Compound  Space group  Theory  Result
Hf₄CAs₂N  P3̄m1, #164  r2SCAN  nearest neighbours (Hf–N) 2.31 Å; nearest neighbours (Hf–C) 2.33 Å; nearest neighbours (Hf–As) 2.69 Å
CdPuO₄  Cmmm, #65  r2SCAN  nearest neighbours (Pu–O) 1.90 Å; nearest neighbours (Cd–O) 2.21 Å
C12H12N10NiO4S2  P-1  r²SCAN+rVV10  nearest neighbours (O–H) 0.98 Å; nearest neighbours (N–H) 1.04 Å; nearest neighbours (C–H) 1.08 Å; nearest neighbours (C–N) 1.18 Å; nearest neighbours (C–O) 1.24 Å; nearest neighbours (C–S) 1.62 Å
Ti₆RuSi₂  P6̄2m, #189  r2SCAN  nearest neighbours (Ti–Ru) 2.48 Å; nearest neighbours (Ti–Si) 2.69 Å
LaAg₂Au₂  C2/m, #12  r2SCAN  nearest neighbours (Au–Au) 2.78 Å; nearest neighbours (Ag–Au) 2.83 Å; nearest neighbours (La–Au) 3.15 Å
Sc₈PdIn₃  P6₃mc, #186  r2SCAN  nearest neighbours (Sc–Pd) 2.61 Å; nearest neighbours (Sc–In) 2.90 Å; nearest neighbours (Sc–Sc) 3.15 Å
Cs3La3US8  R-3m  r²SCAN+rVV10  nearest neighbours (U–S) 2.74 Å; nearest neighbours (La–S) 2.89 Å; nearest neighbours (Cs–S) 3.52 Å
Ca₃Pt₃Ga₈  C2/m, #12  r2SCAN  nearest neighbours (Pt–Ga) 2.53 Å; nearest neighbours (Ca–Ga) 2.98 Å
GdInO₃  Pnma, #62  r2SCAN  nearest neighbours (In–O) 2.14 Å; nearest neighbours (Gd–O) 2.26 Å
CsDy2Cu3S5  Cmcm  r2SCAN  nearest neighbours (Cu–S) 2.22 Å; nearest neighbours (Dy–S) 2.70 Å; nearest neighbours (Cs–S) 3.40 Å
CaAu₆In₂  C2/m, #12  r2SCAN  nearest neighbours (Au–Au) 2.81 Å; nearest neighbours (Au–In) 2.83 Å; nearest neighbours (Ca–Au) 3.02 Å
C₁₅H₁₅BrN₄  P2₁/m, #11  r²SCAN+rVV10  nearest neighbours (C–H) 1.07 Å; nearest neighbours (C–N) 1.32 Å; nearest neighbours (C–C) 1.35 Å; nearest neighbours (H–Br) 2.50 Å